DFT results

r2SCAN run on MgSi0.75Ge0.25N2 in Pna21, random alloy finished: heat of mixing = 5.4 meV atom⁻¹, interaction parameter of mixing Ω_mix = 0.115 eV per shared site, D_calc = 3.49 g/cm3, excess volume relative to Vegard's law = 0.0 %